HISS run on alpha-quartz SiO2 (space group P3221), Sn-H pair (Sn_Si–H_i), total magnetic moment 0 μB for q = +1 and 1 μB for q = 0 (remark: one vibration describes it poorly; such values missed their lab check) finished: HR factor, q = +1, starting at the q = 0 geometry = 97, effective vibrational quantum ħΩ at charge +1 along the generalized coordinate Q between charge states +1 and 0 = 22 meV, HR factor, q = 0, starting at the q = +1 geometry = 74, effective vibrational quantum ħΩ at charge 0 along the generalized coordinate Q between charge states +1 and 0 = 25 meV, emission FWHM at 0 K for hole capture in charge state 0 = 0.60 eV